First-principles data

In2SnS (I-42d) | r2SCAN | cell parameter a: 6.240 Å | c-axis lattice parameter: 12.77 Å
Ti2RhPtCu2Al2 (#115), gallium-for-platinum substitution (Ga_Pt), 1 in 4 | PBEsol | substitution energy E_sub: 1.67 eV
Ba2Pt3ZnSi4 (#115) | r2SCAN | cell parameter a: 4.409 Å | c-axis lattice parameter: 10.16 Å
CdBr2 (R-3m), sheet, 1 layer | MVS | calculated electronic band gap: 4.72 eV
Co3Pt2Al (#123), (110) face, 7.6 Å film | BLYP | density of states within about 0.2 eV of the Fermi energy: 1.506 states/eV per atom | spin polarization near the Fermi level: -61.98 % | highest spin magnetic moment among all atomic sites: 2.036 μ_B
Mg2Pt3Pd8 (P-1), (010) surface, 17.7 Å film | BEEF-vdW | workfunction: 4.70 eV
Hf3RhCo2 (#65), (100) face, 9.0 Å film | r2SCAN | density of states within about 0.2 eV of the Fermi energy: 0.580 states/eV per atom
In2Ga2P3As (#38), neutral interstitial oxygen (O_i), 32-atom cell | PBEsol | calculated widest gap in the density of states around EF: 0.666 eV | calculated E_LUMO − E_HOMO: 0.666 eV
ScPdAu4, (010) film, about 9 Å thick (on the ordered crystal's own axes), with Zn for the outermost Au | PBEsol | calculated electronic band gap: 0.00 eV
Ti2W7 (P-3m1), Ta substituting for W (next to 4 Ti and 10 W), 1 in 28 | r2SCAN+SOC | density of states within about 0.4 eV of the Fermi energy: 0.719 states/eV per atom
RuPt (#129), (110) face, 3.8 Å film | HSE06 | density of states within about 0.2 eV of the Fermi energy: 0.777 states/eV per atom
MnFe6Ga (#187), aluminum-for-iron substitution (Al_Fe) (site 2 of 2), 1 in 18 | HSE06 (remark: doubtful: it includes the strain energy of another functional's geometry) | substitution energy E_sub: -0.97 eV
BaMgBiH (#129), (100) face, 7.1 Å film | r2SCAN | calculated electronic band gap: 0.90 eV
Co2NiPd2Pt5Cu6 (#1) | HSE06 | calculated electronic band gap: 0.00 eV
Sc3Pt4In (#166) | HSE06 | density of states within about 0.4 eV of the Fermi energy: 0.409 states/eV per atom
Mg2C3 (magnesium sesquicarbide) (#12), silver-for-magnesium substitution (Ag_Mg), 1 in 24 | SCAN+rVV10 (remark: doubtful: it includes the strain energy of another functional's geometry) | substitution energy E_sub: 2.99 eV
Li2TlGaSe4 (#82), neutral gallium on the thallium site (Ga_Tl), 64-atom cell | r2SCAN | calculated widest gap in the density of states around EF: 1.703 eV | calculated E_LUMO − E_HOMO: 1.703 eV
U2Cu2As3O (#129), lanthanum-for-uranium substitution (La_U) (12-fold site), 12.5% La | PBEsol | cell parameter a: 3.878 Å | c-axis lattice parameter: 17.67 Å | average distance from the dopant site to its 12 nearest neighbors: 3.082 Å | lattice volume change on a per-atom basis: 1.437 %
Ba3In2O5Se (P4/mmm), P substituting for Se, 1 in 4 | optB88-vdW | total spin moment per cell: 1.062 μ_B | highest spin magnetic moment among all atomic sites: 0.674 μ_B
SrCa2O3 (#164), (10-10) face, 9.0 Å film | LDA | specific surface energy: 2.28 J/m^2
Ag4BiSb (#216), neutral silver monovacancy (V_Ag), 24-atom cell | TM | density of states within about 0.4 eV of the Fermi energy: 0.410 states/eV per atom
CsRbMg2Bi2 (#99), gold-for-magnesium substitution (Au_Mg), 1 in 8 | HLE17 | calculated widest gap in the density of states around EF: 0.789 eV | calculated E_LUMO − E_HOMO: 0.000 eV
Y8FeSb3Te2Se2 (#12) | SevenNet-l3i5 (machine-learned potential) | Voigt–Reuss–Hill shear modulus: 24.13 GPa | Young's modulus E in the Hill approximation: 63.08 GPa | ω_max(Γ) of the simulation cell: 173.4 1/cm | enthalpy of mixing ΔH_mix from the R-3m end members Y8FeSb3Te4 and Y8FeSb3Se4: -14.76 meV per atom | νH: 0.307 | longitudinal wave velocity of the polycrystalline aggregate: 3.906 km s⁻¹
TiS3 (titanium trisulfide) (#11), bismuth-for-sulfur substitution (Bi_S) (site 2 of 3), 1 in 24 | SCAN+rVV10 (remark: doubtful: the cell isn't fully relaxed) | calculated E_LUMO − E_HOMO: 0.000 eV
RuCoNi2 (#166), (10-10) face, 4.4 Å film | HSE06 | calculated electronic band gap: 0.00 eV
NbRhAl2, (110) film, about 8 Å thick (on the ordered crystal's own axes) | PBEsol | density of states within about 0.2 eV of the Fermi energy: 0.636 states/eV per atom
Ta6Nb (#148), (10-10) face, 10.6 Å film | vdW-DF (remark: doubtful: it includes the strain energy of another functional's geometry) | specific surface energy: 2.46 J/m^2
Hf2ZrSn2S10 (#8) | SevenNet-0+D3(BJ) (machine-learned potential) | formation energy: -1.22 eV/atom
HfPdSi (P-62m), (10-10) surface, 7.6 Å film | r2SCAN+rVV10+SOC | density of states within about 0.2 eV of the Fermi energy: 0.392 states/eV per atom
Pt2PdNi4 (#160), (11-20) face, 6.6 Å film | r2SCAN | calculated electronic band gap: 0.00 eV
CaPtAuAl2 (#129), neutral calcium on the gold site (Ca_Au), 30-atom cell | r2SCAN+SOC | density of states within about 0.4 eV of the Fermi energy: 0.467 states/eV per atom
BiIn2SbTe6, sheet | HSE06 (remark: doubtful) | IP: 5.30 eV